At the r²SCAN shifted to the HSE06 gap level, CaCu2SiS4 [I-42m] shows a zero-frequency electronic refractive index of 2.39, a high-frequency dielectric constant of 5.73, a real refractive index (589 nm) of 2.52, a Δn(λ → ∞) of 0.080, a birefringence at 589 nm of 0.093 and an Abbe number Vd of 15.

According to r²SCAN+U shifted to the HSE06 gap, FrCrF6 [C2/m] has a zero-frequency electronic refractive index of 1.65, a high-frequency dielectric constant of 2.71, a real refractive index (589 nm) of 1.69, a Δn(λ → ∞) of 0.031, a birefringence at 589 nm of 0.034 and an Abbe number Vd of 20.

According to r²SCAN+rVV10 shifted to the HSE06 gap, C2H5CuO4P [P21/c] has a zero-frequency electronic refractive index of 1.63, a high-frequency dielectric constant of 2.65, a real refractive index (589 nm) of 1.65, a Δn(λ → ∞) of 0.098, a birefringence at 589 nm of 0.109 and an Abbe number Vd of 41.

At the r²SCAN shifted to the HSE06 gap level, BaAsO2Cl [Cmcm] shows a zero-frequency electronic refractive index of 1.90, a high-frequency dielectric constant of 3.60, a real refractive index (589 nm) of 1.93, a Δn(λ → ∞) of 0.150, a birefringence at 589 nm of 0.160 and an Abbe number Vd of 35.

According to r²SCAN shifted to the HSE06 gap, Rb4KAg3F12 [I4/mmm] has a zero-frequency electronic refractive index of 2.28, a high-frequency dielectric constant of 5.20, a real refractive index (589 nm) of 1.23, a Δn(λ → ∞) of 0.063, a birefringence at 589 nm of 0.192 and a direct absorption edge (α = 1 μm⁻¹) of 1.32 eV.

According to r²SCAN+rVV10 shifted to the HSE06 gap, InAl4Sb5 [Imm2] has a zero-frequency electronic refractive index of 3.22, a high-frequency dielectric constant of 10.3, a real refractive index (589 nm) of 3.89, a Δn(λ → ∞) of 0.017, a birefringence at 589 nm of 0.029 and a direct absorption edge (α = 1 μm⁻¹) of 2.01 eV.

According to r²SCAN shifted to the HSE06 gap, LiYMg2S4 [P2/m] has a zero-frequency electronic refractive index of 2.29, a high-frequency dielectric constant of 5.22, a real refractive index (589 nm) of 2.38, a Δn(λ → ∞) of 0.051, a birefringence at 589 nm of 0.060 and a direct absorption edge (α = 1 μm⁻¹) of 4.06 eV.

According to r²SCAN+rVV10 shifted to the HSE06 gap, perovskite BaZrS3 has a zero-frequency electronic refractive index of 2.80, a high-frequency dielectric constant of 7.83, a real refractive index (589 nm) of 3.52, a Δn(λ → ∞) of 0.012, a birefringence at 589 nm of 0.049 and a direct absorption edge (α = 1 μm⁻¹) of 1.89 eV.

According to r²SCAN shifted to the HSE06 gap, YIn3S6 [P21/m] has a zero-frequency electronic refractive index of 2.71, a high-frequency dielectric constant of 7.35, a real refractive index (589 nm) of 2.99, a Δn(λ → ∞) of 0.082, a birefringence at 589 nm of 0.187 and a direct absorption edge (α = 1 μm⁻¹) of 2.30 eV.

At the r²SCAN shifted to the HSE06 gap+SOC level, RbBiS2 [R-3m] shows a zero-frequency electronic refractive index of 2.83, a high-frequency dielectric constant of 7.98, a real refractive index (589 nm) of 3.54, a Δn(λ → ∞) of 0.298, a birefringence at 589 nm of 0.688 and a direct absorption edge (α = 1 μm⁻¹) of 1.97 eV.

At the r²SCAN shifted to the HSE06 gap level, NaBiWMoO8 [I-4] shows a zero-frequency electronic refractive index of 2.20, a high-frequency dielectric constant of 4.85, a real refractive index (589 nm) of 2.28, a Δn(λ → ∞) of 0.058, a birefringence at 589 nm of 0.067 and an Abbe number Vd of 22.

At the r²SCAN shifted to the HSE06 gap level, RbLiTeO3·2H2O [P1] shows a zero-frequency electronic refractive index of 1.63, a high-frequency dielectric constant of 2.65, a real refractive index (589 nm) of 1.65, a Δn(λ → ∞) of 0.073, a birefringence at 589 nm of 0.081 and an Abbe number Vd of 37.